Q: What does HSE06 give for a N antisite on the Ga site in GaN (charge -2, spin 1, about C1 symmetry, nucleus: N with 1 N at 1.27 Å and 1 Ga at 1.91 Å, part of the defect and with the most spin) (remark: the state is in doubt; the ground state is unsure)?
A: The principal ¹⁴N hyperfine value (smallest in size) is 5.09 MHz, the principal ¹⁴N hyperfine value (middle in size) is 40.0 MHz, the principal ¹⁴N hyperfine value (largest in size) is 59.8 MHz and the core-polarization part of the isotropic ¹⁴N hyperfine coupling is -28.4 MHz.

Task: estimate the HSE06 result for Mg incorporated on the Al sublattice neighboring Sc incorporated on the Al sublattice in AlN (charge 0, spin 1/2, about Cs symmetry, nucleus: N with 2 Al at 1.84 Å, 1 Mg at 1.99 Å and 1 Sc at 2.05 Å, 3.22 Å from the atom with the most spin).
Answer: principal ¹⁴N hyperfine value (smallest in size) -0.84 MHz, principal ¹⁴N hyperfine value (middle in size) -0.91 MHz, principal ¹⁴N hyperfine value (largest in size) 11.3 MHz and core-polarization part of the isotropic ¹⁴N hyperfine coupling -3.99 MHz

Q: What does HSE06 give for Zn incorporated on the B sublattice in BN (#216) (charge 0, spin 1/2, about C3v symmetry, nucleus: N with 3 B at 1.53 Å and 1 Zn at 1.86 Å, with the most spin)?
A: The principal ¹⁴N hyperfine value (smallest in size) is -5.39 MHz, the principal ¹⁴N hyperfine value (middle in size) is -5.39 MHz, the principal ¹⁴N hyperfine value (largest in size) is 63.6 MHz and the core-polarization part of the isotropic ¹⁴N hyperfine coupling is -23.2 MHz.

Q: What does HSE06 give for B incorporated on the Si sublattice neighboring an O antisite on the N site in sinoite (Si2N2O) (charge +1, spin 1/2, about C1 symmetry, nucleus: N with 1 B at 1.55 Å and 2 Si at 1.82 to 1.84 Å, with the most spin)?
A: The principal ¹⁴N hyperfine value (smallest in size) is -6.83 MHz, the principal ¹⁴N hyperfine value (middle in size) is -7.12 MHz, the principal ¹⁴N hyperfine value (largest in size) is 109 MHz and the core-polarization part of the isotropic ¹⁴N hyperfine coupling is -38.7 MHz.